DFT results

[SG4] BiHgAs [R3m, no. 160], (11-20) surface, 4.0 Å slab: work function = 4.27 eV
[r2SCAN+D3(BJ)-ATM] GaSc₂YN [P4/mmm, no. 123], Bᵢ⁰ center, 30 atoms per supercell, pure elements as reference: formation energy = 0.13 eV